Compound, Case, Method, Remark, "Log10 of the net rate per site in s⁻¹, ignoring competing reactions (150 °C)", "Log10 of the net rate per site in s⁻¹, ignoring competing reactions (250 °C)", "Log10 of the net rate per site in s⁻¹, ignoring competing reactions (350 °C)"
amorphous HfO2 with 6.7 OH per nm², "reaction [C4H9S]* + LaCp3 → C5H5* + [C4H9S]La(C5H5)2* (LaCp3 = tris(cyclopentadienyl)lanthanum) at a full inhibitor layer of butanethiol (bound by BuSH + OH* → C4H9S* + H2O; 3.3 per nm²), 1.19 nm² cell, gas at 10 Pa", transition-state theory on r²SCAN+rVV10, "not checked against measurements; an unconfirmed saddle; in the adsorbed product the ligand only bridges to the surface; one patch of a glass that a learned potential made; the product can fall back, so it assumes a further step that takes 1 s; with estimated vibrations", -8.5, -9.7, -10.6